First-principles data

Ti₃ZnIn₂ (P4/mmm) by HSE03 → average DOS within approximately ±0.4 eV of the Fermi level 0.701 states/eV per atom
AgAuTe₂ (P3m1) by HSEsol+SOC → average DOS within approximately ±0.2 eV of the Fermi level 0.531 states/eV per atom, mean Fermi velocity ⟨v_F⟩ 6.273 10⁵ m/s
HfTiMoZn (F4̄3m) by r2SCAN meta-GGA → λ_ep 0.825, electron MFP at room temperature 2.665 nm
SrAu₂AgZn₂ (P3̄m1) by DFT (PBEsol) → softest optical mode frequency at q = 0 (negative if unstable) 54.77 cm^-1, phonon resistivity ρ_ph perpendicular to c at room temperature 8.871 μΩ·cm, c-axis ρ_e-ph at room temperature 25.33 μΩ·cm, λ_ep 0.321, electron MFP at room temperature 12.61 nm
Sc2GeSb2Te7 (P-3m1), +1% biaxial strain in the (0001) plane by r2SCAN+rVV10 → strain energy 1.572 meV atom⁻¹, mean in-plane normal stress in the tension-positive convention 0.810 GPa
Al₃GaP₂N₂ (I4/mmm) by HSE06 hybrid DFT (remark: doubtful: the cell and its end members may not have kept one structure) → enthalpy of mixing ΔH_mix from the P4/mmm end members Ga₂PN and Al₂PN -4.803 meV atom⁻¹
Li₂BeSiTe₄ (I4̄) by r2SCAN meta-GGA → ε_s 8.2
Mn₅Hg₃S₈ (P3m1) by HSE06 hybrid DFT (remark: not the ground state) → max. atomic spin moment m_s 4.542 Bohr magnetons
H₅NBr₂ (Imm2) by HSE06+D3 → calculated direct gap E_g,dir 5.704 eV
Ti₂VSi₃ (Amm2) by HISS → mean atomic volume 13.6 Å3/atom
CAsO₃ (R3̄m) by HSE06+D3 → softest optical mode frequency at q = 0 (negative if unstable) -304.4 cm^-1
TiTa₂AlC₂ (P6₃/mmc), fixed TiMo₂AlC₂ cell by HISS → calculated energy band gap 0.00 eV
Ru3HgSiGe (I4/mmm) by DFT (PBEsol) → bulk modulus B 214 GPa
WAg₅ (R32) by MACE-MPA-0 (machine-learned potential) → softest optical mode frequency at q = 0 (negative if unstable) 69.92 cm^-1
CaBi (P63/mmc), +1.6% biaxial strain in the (0001) plane by PET-OMat-S (machine-learned potential) → softest optical mode frequency at q = 0 (negative if unstable) 51.72 cm^-1
ScAgTiS4 (Imma) by DFT (PBEsol) → bulk modulus B 84 GPa